Computed values

| formula | space group | case | method | remark | result | expt. |
|---|---|---|---|---|---|---|
| HfTa | R-3m | - | DFT-r2SCAN | - | density of states within about 0.2 eV of the Fermi level 1.218 states/eV per atom; mean Fermi velocity 5.324 10⁵ m/s | - |
| Al | I4/mmm | - | DFT-PBEsol | - | bulk modulus 82 GPa | Al (Fm-3m): bulk modulus 75.5 GPa (293 K, 99.99% purity) |
| half-Heusler LiInSn | - | indium-site germanium (GeIn), on 1 of 8 sublattice sites | PET-OMAD-S (machine-learned potential) | - | substitution energy 0.65 eV | - |
| Li3Ag3Sn2 | Pmm2 | neutral tin vacancy defect (VSn) (site 1 of 2), 32-atom supercell, -1% in-plane biaxial strain, (001)-oriented in the ordered crystal's frame | DFT (LDA) | - | density of states within about 0.4 eV of the Fermi level 0.285 states/eV per atom | - |
| V2CO2 | - | sheet | DFT-r2SCAN | - | density of states within about 0.4 eV of the Fermi level 0.512 states/eV per atom; spin polarisation near the Fermi level 65.92 %; largest spin moment on one atom 0.975 μB | - |
| ordered In0.5Al1.5O3 | R3 | - | HSE06@PBE | - | calculated widest gap near the Fermi level 5.506 eV; calculated gap between filled and empty levels 5.506 eV | - |
| FeB-type TiSi | - | (0 0 1) facet, 7.4 Å thin film | WC | doubtful: it includes the strain energy of another functional's geometry | surface energy 2.76 J/m² | - |
| ordered WS0.5Se1.5 | C2/m | 2D sheet, 1-layer | HSE06@PBE | doubtful | electron affinity 3.43 eV | - |